Computed values

PuGe<sub>3</sub> in Pm-3m, No. 221 was studied in hybrid DFT (HSE06) (remark: not the ground state; doubtful: the cells may be in different spin or electronic states, so their differences needn't come from the stated change), where its N(E) within ~0.4 eV of E<sub>F</sub> equals 0.569 states/eV per atom, its DOS spin polarization near E<sub>F</sub> equals 26.68 % and its maximum site-projected spin moment equals 4.829 μB.
Within vdW-DF3-opt2, CoFeSc<sub>4</sub>Si<sub>2</sub>Ge<sub>2</sub> in Cm, No. 8 is found to have a N(E) within ~0.4 eV of E<sub>F</sub> of 0.664 states/eV per atom and an enthalpy of mixing ΔH<sub>mix</sub> from the C2/m end members Sc<sub>2</sub>FeSiGe and Sc<sub>2</sub>CoSiGe of 0.135 meV per atom.
The As<sub>Mg</sub><sup>0</sup> defect in Pd<sub>3</sub>Mg<sub>2</sub>As<sub>2</sub> in C2/m, No. 12 (pure-element reservoirs, 28-atom supercell) was studied in DFT (r2SCAN), where its formation enthalpy equals 1.49 eV.
Within DFT-PBEsol, a neutral La vacancy in MgLa3O in Pm-3m (40-atom cell) is found to have a N(E) within ~0.4 eV of E<sub>F</sub> of 0.895 states/eV per atom.
YCu4Zn2 in I4/mmm was studied in PET-MAD-S 1.6 (machine-learned potential), where its heat of formation equals -0.24 eV atom⁻¹.
Within BEEF-vdW, Fe substituting for Cu in gamma-TiCu in P4/nmm (1 in 16) is found to have a N(E) within ~0.4 eV of E<sub>F</sub> of 0.678 states/eV per atom, a DOS spin polarization near E<sub>F</sub> of -4.77 %, a net spin magnetic moment per cell of 0.554 μB and a maximum site-projected spin moment of 0.765 μB.
Within hybrid DFT (HSE06), Ga<sub>2</sub>AgLiS<sub>4</sub> in I-4, No. 82 is found to have a heat of formation of -0.91 eV atom⁻¹.
Within SevenNet-0 (machine-learned potential), the (010) facet of Sn<sub>2</sub>InPd<sub>2</sub>RhY<sub>3</sub> in Amm2, No. 38 (film thickness 19.9 Å) is found to have a surface formation energy of 0.96 J m⁻².